DFT results

1. gas-phase oxidative addition Ru(PhEt) + HI → RuH(PhEt)I, PhEt: ethylbenzene: ωB97M-V//ωB97X-D3(BJ) (ωB97X-V for some structures) (remark: this method missed its lab check on transition metals' reaction enthalpies) reaction enthalpy at 298 K -261.5 kJ/mol, Gibbs energy of reaction at 100 °C and 1 bar -200.8 kJ/mol, Gibbs energy of reaction at 200 °C and 1 bar -183.9 kJ/mol, Gibbs energy of reaction at 300 °C and 1 bar -166.9 kJ/mol, Gibbs energy of reaction at 400 °C and 1 bar -149.9 kJ/mol
2. gas-phase reaction Mo(CH2CHCH2)4 → MoH(CH2CHCH2)3 + CH2CCH2: CCSD(T)//PBE0-D3(BJ) (remark: not checked against measurements) reaction enthalpy at 298 K 219.4 kJ/mol
3. gas-phase proton-transfer reaction PtCl2(CO)2 + HI → PtClI(CO)2 + HCl: ωB97M-V//ωB97X-D3(BJ) (remark: this method missed its lab check on transition metals' reaction enthalpies) reaction enthalpy at 298 K -37.0 kJ/mol, Gibbs energy of reaction at 100 °C and 1 bar -37.9 kJ/mol, Gibbs energy of reaction at 200 °C and 1 bar -37.9 kJ/mol, Gibbs energy of reaction at 300 °C and 1 bar -37.9 kJ/mol, Gibbs energy of reaction at 400 °C and 1 bar -37.9 kJ/mol
4. bimolecular gas-phase abstraction step H + SiHCl3 → SiHCl2 + HCl: ωB97M-V//ωB97X-D3(BJ) reaction enthalpy at 298 K 37.3 kJ/mol, Gibbs energy of reaction at 100 °C and 1 bar 16.9 kJ/mol, Gibbs energy of reaction at 200 °C and 1 bar 11.7 kJ/mol, Gibbs energy of reaction at 300 °C and 1 bar 6.8 kJ/mol, Gibbs energy of reaction at 400 °C and 1 bar 2.1 kJ/mol
5. the gas-phase reaction AlH2(CH3O) → AlH2 + CH3O: ωB97M-V//PBE0-D3(BJ) (remark: not checked against measurements) reaction enthalpy at 298 K 483.8 kJ/mol
6. gas-phase oxidative addition Ru(C2H5)Cp(CO) + SiH2Cl2 → Ru(SiH2Cl)(C2H5)CpCl(CO): ωB97M-V//ωB97X-D3(BJ) (remark: this method missed its lab check on transition metals' reaction enthalpies; the bond is only partly broken in the product) reaction enthalpy at 298 K -37.3 kJ/mol, Gibbs energy of reaction at 100 °C and 1 bar 32.0 kJ/mol, Gibbs energy of reaction at 200 °C and 1 bar 50.7 kJ/mol, Gibbs energy of reaction at 300 °C and 1 bar 69.2 kJ/mol, Gibbs energy of reaction at 400 °C and 1 bar 87.6 kJ/mol
7. gas-phase reaction MoOCl4 + Si(NH2)(OSiH3)3 → Mo(NHSi(OSiH3)3)(OH)Cl4, second reactant: a molecular model of an amino group on oxide; surface modeled: silicon oxynitride: PW6B95-D3(BJ)//ωB97X-D3(BJ) (remark: not checked against measurements) reaction enthalpy at 298 K 43.1 kJ/mol
8. the gas-phase abstraction Cu(iPr-amd) + OH → Cu(CH3CH(CH3)NC(CH3)NC(CH3)CH3) + H2O, iPr-amd: N,N'-diisopropylacetamidinate: PW6B95-D3(BJ)//ωB97X-D3(BJ) (remark: the same calculation in ωB97M-V missed its lab check on transition metals' reaction enthalpies) reaction enthalpy at 298 K -160.6 kJ/mol
9. the gas-phase reaction CH3CH(CH3)NHCCH → CH3CHCH3 + CHCNH: PBE0-D3(BJ) (remark: not checked against measurements) reaction enthalpy at 298 K 265.4 kJ/mol, reaction entropy at 298 K and 1 bar 191 J/(mol K)
10. gas-phase N2H4 activation by W(CO)5 through oxidative addition to yield W(NH2)2(CO)5: PW6B95-D3(BJ)//ωB97X-D3(BJ) (remark: the same calculation in ωB97M-V missed its lab check on transition metals' reaction enthalpies; a species has a lower, rearranged form) reaction enthalpy at 298 K -102.4 kJ/mol
11. gas-phase insertion reaction of SiCl2 with TaI5 giving Ta(SiCl2I)I4: PW6B95-D3(BJ)//ωB97X-D3(BJ) (remark: the same calculation in ωB97M-V missed its lab check on transition metals' reaction enthalpies; the bond is only partly broken in the product) reaction enthalpy at 298 K -142.1 kJ/mol
12. the gas-phase reaction Al(MeCp)Cl2 → Al(MeCp)Cl + Cl: RPBE//PBE0-D3(BJ) (remark: not checked against measurements) reaction enthalpy at 298 K 424.8 kJ/mol
13. ligand-exchange pathway from TiF4 + SiH2I2 to TiF3I + SiH2FI in the gas phase: PW6B95-D3(BJ)//ωB97X-D3(BJ) (remark: not checked against measurements) reaction enthalpy at 298 K -13.8 kJ/mol
14. gas-phase proton-transfer reaction BBr3 + CH3OH → BBr2OCH3 + HBr: r²SCAN-D4//ωB97X-D3(BJ) reaction enthalpy at 298 K -79.8 kJ/mol
15. the gas-phase reaction Al(N(CH3)2)2(dmap) → Al(N(CH3)2)2 + dmap, dmap: 1-dimethylamino-2-propoxide: rev-vdW-DF2//PBE0-D3(BJ) (remark: not checked against measurements) reaction enthalpy at 298 K 491.1 kJ/mol
16. the gas-phase reaction Hf(NEt2)4 → HfH(NEt2)3 + EtN=CHMe: ωB97M-V//PBE0-D3(BJ) (remark: not checked against measurements) reaction enthalpy at 298 K 162.2 kJ/mol, Gibbs energy of reaction at 298 K and 1 bar 104 kJ/mol, Gibbs energy of reaction at 500 K and 1 bar 62 kJ/mol, Gibbs energy of reaction at 700 K and 1 bar 19 kJ/mol